| crystal | case | theory | remark | log10 of the desorption rate constant in s⁻¹ at 200 °C | log10 of the desorption rate constant in s⁻¹ at 300 °C | log10 of the desorption rate constant in s⁻¹ at 400 °C |
|---|---|---|---|---|---|---|
| Al(CH3)2F adsorbate on the Al/Ni-terminated NiAl(110) facet | - | detailed balance with unit sticking on optB88-vdW//rev-vdW-DF2 | the same calculation in rev-vdW-DF2 missed its lab check on binding energies | 3.7 | 6.1 | 7.7 |
| SiH2Cl2/NbSi2(10-12) (Si-terminated) | - | detailed balance with unit sticking on rev-vdW-DF2 | this method missed its lab check on binding energies; some starts fell apart, so it may be short-lived | 7.1 | 8.7 | 9.9 |
| CO2 adsorbed on (10-11)-oriented ε-TaN terminated by nitrogen atoms | - | detailed balance with unit sticking on optB88-vdW//rev-vdW-DF2 | the same calculation in rev-vdW-DF2 missed its lab check on binding energies | -10.8 | -6.0 | -2.6 |
| CH2CHCHCH2/Ru(0001) | - | detailed balance with unit sticking on optB88-vdW//rev-vdW-DF2 | the same calculation in rev-vdW-DF2 missed its lab check on binding energies | -6.2 | -2.0 | 1.0 |
| Al(CH3CH(CH2)CH3)F2 on the Al/Rh-terminated RhAl(110) surface | - | detailed balance with unit sticking on RPBE//rev-vdW-DF2 | the same calculation in rev-vdW-DF2 missed its lab check on binding energies | 8.4 | 10.1 | 11.3 |
| cyclo[C(CH2)CHCHCHCH]* on Si-terminated PtSi(011) (lattice axes b < a < c) | - | detailed balance with unit sticking on rev-vdW-DF2 | this method missed its lab check on binding energies | -10.8 | -5.7 | -2.2 |
| MeCpH adsorbed on Ir(211) | MeCpH: 1-methylcyclopentadiene | detailed balance with unit sticking on optB88-vdW//rev-vdW-DF2 | the same calculation in rev-vdW-DF2 missed its lab check on binding energies | -15.5 | -9.6 | -5.4 |
| MoI4/Mo3Si(110) (Si-terminated) | - | detailed balance with unit sticking on optB88-vdW//rev-vdW-DF2 | the same calculation in rev-vdW-DF2 missed its lab check on binding energies | -22.3 | -15.2 | -10.2 |
| SiH3F surface species on an WSi2(112) slab (tetragonal, Si-terminated) | - | detailed balance with unit sticking on r²SCAN+rVV10//rev-vdW-DF2 | the same calculation in rev-vdW-DF2 missed its lab check on binding energies | 12.1 | 12.4 | 12.7 |
| CH3NC(CH3)NCH2/Rh(111) | - | detailed balance with unit sticking on optB88-vdW//rev-vdW-DF2 | the same calculation in rev-vdW-DF2 missed its lab check on binding energies | -12.2 | -6.8 | -3.1 |
| MoCl4/Mo(321) | - | detailed balance with unit sticking on rev-vdW-DF2 | this method missed its lab check on binding energies; some starts fell apart, so it may be short-lived | -44.8 | -33.9 | -26.3 |
| adsorbed SiF2 on the Ni-terminated (100) surface of δ-Ni2Si (axis convention b < a < c) | - | detailed balance with unit sticking on rev-vdW-DF2 | this method missed its lab check on binding energies | -6.3 | -2.4 | 0.4 |